DFT results

1. CaBi₂O₄ (space group No. 166), two-dimensional (2D) nanosheet, 1 layer: LDA E_vac − E_VBM 4.85 eV
2. ordered Mg₀.₅Cd₀.₅S(010) surface (space group No. 33), 8.1 Å film: PBEsol E_vac − E_VBM 6.41 eV
3. ordered Rb₀.₅K₁.₅NaAs(11-20) surface (space group No. 156), 13.3 Å film: HSE06 E_vac − E_VBM 2.95 eV
4. Hf3S3Se2Te, sheet: WC (remark: doubtful) E_vac − E_VBM 5.18 eV
5. BaSbO₂Cl(100) surface (space group No. 63), 11.6 Å film: r2SCAN+D3(BJ) E_vac − E_VBM 4.94 eV
6. MgHg2Se3 (space group Imm2), (010) surface, 12.9 Å film: r²SCAN E_vac − E_VBM 6.02 eV
7. scandium(III) sulfide(10-10) surface (space group No. 167), 3.7 Å film: HISS E_vac − E_VBM 7.43 eV
8. ordered Cd₀.₆Hg₀.₄Te(100) surface (space group No. 44), 6.9 Å film: r²SCAN E_vac − E_VBM 5.31 eV